Calculated properties

## double perovskite Ba2TmNbO6
DFT-PBEsol results
lattice constant a: 8.366 Å

## La2WMoC3 (Cm)
DFT-r2SCAN results
lattice constant a: 12.51 Å
lattice constant b: 3.460 Å
lattice constant c: 6.012 Å
β of the conventional cell: 117.2 °

## Hf2NbCr2N5 (R3m), C substituting for N (next to 3 Hf and 3 Nb), 1 in 20
DFT-r2SCAN results
lattice constant a: 3.107 Å
lattice constant c: 37.61 Å
mean distance from the doped site to its 6 nearest neighbours: 2.156 Å
change in volume per atom: 0.367 %

## rhombohedral CaBiO3 (R3)
DFT-r2SCAN results
lattice constant a: 5.881 Å
lattice constant c: 14.83 Å

## hexagonal FrCoF3 (P6_3/mmc)
DFT-r2SCAN results
lattice constant a: 6.376 Å
lattice constant c: 5.351 Å

## trigonal In5AlN4P2 (P3m1), Zn_In defect (site 5 of 5), with 20% zinc
DFT-r2SCAN results
lattice constant a: 3.529 Å
lattice constant c: 18.56 Å
mean distance from the doped site to its 3 nearest neighbours: 2.084 Å
change in volume per atom: -5.496 %

## hexagonal MgZnO2 (P-6m2)
DFT-r2SCAN results
lattice constant a: 3.471 Å
lattice constant c: 4.276 Å
density: 4.530 g/cm³
mean distance to the nearest neighbour: 2.004 Å
mean distance from O to its 5 nearest neighbours: 2.057 Å

## Ca2CuZn4Si3 (C222), Sb substituting for Si (4-fold site), 1 in 9
DFT-r2SCAN results
lattice constant a: 5.753 Å
lattice constant b: 5.784 Å
lattice constant c: 10.72 Å
mean distance from the doped site to its 4 nearest neighbours: 2.655 Å
change in volume per atom: 2.148 %